| compound | functional | nearest-neighbor Os-Os distance (shortest) [angstrom] |
|---|---|---|
| hcp Os (31-42) twin boundary | r²SCAN | 2.41 |